DFT results

Task: estimate the B2GP-PLYP-D3(BJ)//ωB97X-D3(BJ) result for the electron-attachment-induced cleavage of vapor-phase InClI2 into neutral InI2 and the atomic chlorine anion (remark: not checked against measurements).
Answer: thermodynamic energy threshold E_thr at 0 K 0.02 eV

Q: What does PBE0-D3(BJ)/SMD//B3LYP-D4 give for the aqueous cleavage of the Ge-Ge bond of GeH(GeH3)F-GeH3 (a cluster model of germanium) by HF (3 further explicit waters, etchant at 1 mol/L, associative path) (remark: this method missed its lab check)?
A: The ΔG of the reactant complex vs. separated reactants (25 °C) is 22.3 kJ mol⁻¹, the free energy of intermediate 1 (adduct) at 25 °C with respect to the separated reactants is 45.6 kJ mol⁻¹, the G(INT2) − G(separated reactants) at 25 °C (bond broken, new group on the center) is 145.8 kJ mol⁻¹ and the Gibbs free energy of the product complex relative to the separated reactants at 25 °C is 28.8 kJ mol⁻¹.

Q: What does r2SCAN ΔSCF on r2SCAN+rVV10 geometries give for a surface Ge atom (bonded to 3 Ge, and to O of the adsorbate; 3.3 Å below the adsorbate-free surface's top heavy atom) beside reacted O2 (split into 2 × O (on Ge)) on bare Ge(100), with buckled dimers (p(2×2)) (coverage 0.78 per nm²) (remark: a 3p hole stands in for the 3d one; other products may be lower)?
A: The BE(Ge 3d5/2) relative to E_vac of the surface prior to adsorption (single-line experimental calibration) is 34.29 eV, the binding energy offset of the germanium 3d5/2 photoemission peak from the substrate's own peak is 0.49 eV, the initial-state component of the Ge 3d5/2 binding energy shift with respect to the substrate line is 0.34 eV and the Ge 3d5/2 final-state shift vs. the substrate line is 0.15 eV.

Task: estimate the PBEsol ΔSCF on HSE06 geometries result for an In atom (bonded to 4 O at 2.06 to 2.16 Å; 0.9 Å into the amorphous HfO2 from the interface) in a stack of amorphous HfO2 on amorphous In2O3 (remark: atoms' shifts narrowly missed their lab check; one small model of the interface; includes this model's interface dipole).
Answer: core-level shift (CLS) of In 3d from its mean binding energy at interior sites of the amorphous In2O3 0.29 eV, initial-state component of the indium 3d chemical shift from the mean peak position inside the amorphous In2O3 0.28 eV and final-state part of the In 3d CLS (vs. a-In2O3 interior mean) 0.01 eV

Q: What does rev-vdW-DF2 give for the sublimation 1/2 Zn2(C8H18NO)2(Et)2(s) → ZnC10H23NO(g) (C8H18NO has SMILES CC(CC(C)(C)[O-])N(C)C) (molecular solid, P-1, 1 f.u. per primitive cell) (remark: this method missed its lab check on differences between like compounds; this functional's sublimation energies depend on the pseudopotentials)?
A: The static-lattice sublimation energy is 149.0 kJ mol⁻¹ and the molar sublimation enthalpy Δ_subH_m(298 K) is 145.3 kJ mol⁻¹.

Q: What does ωB97M-V//ωB97X-D3(BJ) give for InFCl2⁺ → F⁺ + InCl2 in the gas phase (remark: not checked against measurements)?
A: The dissociation energy (T = 0 K) is 10.57 eV.

Q: What does r2SCAN + Kubo-Greenwood on PBEsol geometries give for TiN in amorphous form (melt-quenched, frozen ions) (remark: this method missed its lab check on glasses; one sample is partly crystalline; a learned potential made the glass)?
A: The ρ_0 is 253 uOhm cm.

Q: What does r2SCAN+rVV10 give for tin ad-atom on a free-standing SnO sheet one layer thick (remark: not checked against measurements)?
A: The neutral formation energy referenced to α-Sn is 1.98 eV, the formation energy of the neutral defect under Sn-rich conditions is 1.98 eV and the formation energy of the neutral defect under O-rich conditions is 4.61 eV.

Task: estimate the PBE0-D3(BJ) on r2SCAN+rVV10 geometries result for the reaction B-C + H2O → B-OH + H-C of one molecule with one B-C bond in amorphous SiBCN network in which 8% of the atoms are hydrogen (simulation cell Si28B24N54C8H10) (single site selected for low E_TS, d(B–C) = 1.59 Å, attacked B bonded to 2 N + 1 C, leaving C to 3 B + 1 Si at θ = 99°, 116°, 126° from this bond) (remark: the glass is a bond-switching model; this glass's gap and easiest reactions may be those of defects).
Answer: computed electronic gap of the cell at k = 0 before the gas molecule enters 4.09 eV, computed E_g(Γ) of the cell in the reactant complex 4.56 eV, computed gamma-point energy gap of the simulation cell at the TS geometry 4.12 eV and computed product-state energy gap of the cell at the Gamma point 4.05 eV

Q: What does HSE06-D3(BJ)//r2SCAN+rVV10 give for the reaction Zr(C2H5)3* + F* + Zn(C2H5)2(g) → Zr(C2H5)4* + ZnF(C2H5)(g) at a top Zr atom (originally bonded to 6 F) on β-ZrF4(100) (1.54 nm² cell) (remark: not checked against measurements)?
A: The energy of reaction for ligand uptake is 2.72 eV.

Task: estimate the r2SCAN on r2SCAN+rVV10 geometries result for a free-standing (001) film of 6 cation layers cut from polar orthorhombic (Pca21) HfO2 (polar axis c, with 1 HCl taken up on each face per 26 Å² cell, faces named by its polarization as cut) (remark: not checked against measurements; the film left that phase as it relaxed, and what it became depends on the search).
Answer: surface excess energy per unit area relative to the parent crystal and gaseous HCl at 0 K, averaged over both sides 0.359 J/m^2 and relative energy ΔE taking the bulk m-phase (P21/c) and isolated HCl at 0 K as zero 159.6 meV per cation

Task: estimate the transition-state theory on HSE06-D3(BJ)//r2SCAN+rVV10 result for the reaction Ru(tmm)(CO)3 → Ru(tmm)(CO)2* + CO (Ru(tmm)(CO)3 = tricarbonyl(trimethylenemethane)ruthenium) at a full inhibitor layer of HCOOH (bound by HCOOH + NH2* → CHO2* + NH3; 4.3 per nm²), less one molecule per cell, on a-Si3N4 slab terminated by NH2 (4.3 nm⁻²) and NH (4.3 nm⁻²) (in-plane cell area 1.16 nm², pressure of the gas 10 Pa) (remark: not checked against measurements; an unconfirmed saddle; its edge-sharing tetrahedra may be unusually reactive; one patch of a glass that a learned potential made; the slab has a lower form; with estimated vibrations).
Answer: log10 of the forward rate constant from the adsorbed state (s⁻¹) at 250 °C -2.2

Q: What does DFT (r2SCAN) give for an In atom (bonded to 5 O; 3.70 Å from the defect) at an O vacancy holding one H (charge +1; as H on metal; the missing O was bonded to 1 In, 2 Ga and 1 Zn; nearest metals Ga at 1.8 Å, Ga at 2.1 Å, In at 2.2 Å, Zn at 2.4 Å and Zn at 3.6 Å) in amorphous In-Ga-Zn-O (In:Ga:Zn = 1:2:1) (remark: such values missed their lab check, which had only other elements; a learned potential made the glass)?
A: The ¹¹⁵In quadrupolar coupling constant C_Q is 241 MHz and the asymmetry parameter η of the electric field gradient tensor is 0.45.

Task: estimate the r2SCAN-D4//ωB97X-D3(BJ) result for the gas-phase ion-pair dissociation e⁻ + GeHCl → GeH⁺ + Cl⁻ + e⁻ (remark: not checked against measurements).
Answer: thermodynamic energy threshold E_thr at 0 K 8.49 eV

Task: estimate the r2SCAN+rVV10 result for Y-doped t-Hf0.5Zr0.5O2 (P42/nmc) with 6.25% cation substitution, 1.56% charge-compensating and 3.12% uncompensated O vacancies per O site (σ = 0, single SQS configuration, Hf15Zr15Y2O61) (remark: this method missed its lab check).
Answer: relative energy with respect to the ferroelectric Pca2_1 phase 4.1 meV per formula unit

Task: estimate the LC-ωPBE-D3(BJ)/SMD//B3LYP-D4 result for the reaction Ge(GeH3)(OH)2-GeH3 + HF2⁻ (Ge-Ge cleavage, aqueous, Ge cluster model) (3 additional explicit water molecules, 1 M etchant, associative mechanism) (remark: this method missed its lab check; the change with temperature is unreliable; a lower path may exist; ωB97M-V's barriers for Ge and SiGe are far above those from measured etch rates).
Answer: log10 of the reaction rate per bond in 1/s from the Eyring equation at 80 °C with 1 M etchant -11.3